Simulation summary

Crystal, Space group, Case, Theory, Result
Ag4HgGe2S7, Cc, "Mg substituting for Ag (site 2 of 4), 1 in 8", HSE06 hybrid DFT, calculated widest band gap in the vicinity of the Fermi level 1.432 eV; calculated E_LUMO − E_HOMO 0.000 eV
Ru2Rh3Pt4 intermetallic, C2/m, "(100) slab, t_film = 21.8 Å", HSEsol, average DOS within approximately ±0.2 eV of the Fermi level 0.937 states/eV per atom